Calculated properties

With r²SCAN, we obtain for Cd substituting for In in Pd2InGa in P63/mmc (1 in 8) (remark: doubtful) a ΔE_sub of 0.44 eV.
With GGA-PBEsol, we obtain for the (010) Sr2GdO4 surface in Pbam, #55 (10.0 Å film) an E_surf of 0.96 J/m².